Calculated properties

The reaction [C4H9S]* + HfCl4 → Cl* + [C4H9S]HfCl3 at a full inhibitor layer of butanethiol (bound by BuSH → C4H9S* + H*; 5.1 per nm²), less one molecule per cell, on bare C54 TiSi2(001) surface (1.57 nm² supercell, gas pressure 10 Pa) was studied in transition-state theory on r2SCAN+rVV10 (remark: not checked against measurements; from a constrained structure, not a true saddle; the products lie above the transition state; the slab has a lower form; the top may be a constrained point on the way into the layer; with estimated vibrations), where its Arrhenius activation energy at 250 °C, relative to the adsorbed state equals 0.41 eV, its log10 of the prefactor of the reaction from the adsorbed state in s⁻¹ at 250 °C equals 12.1, its log10[k(250 °C)/s⁻¹] for the adsorbed precursor state reacting equals 8.1 and its log10 of the reactive sticking coefficient at 250 °C equals -8.9. Within DFT (LDA), w-Al0.67Sc0.33N:Ga with Ga at 8.33% of cation sites (-1% biaxially strained (0001) film, disorder represented by a single Al28Sc16Ga4N48 SQS, concerted polarization flip through the flat-layered hexagonal structure) is found to have a P_s = ΔP/2 along the c axis of 117.7 μC/cm².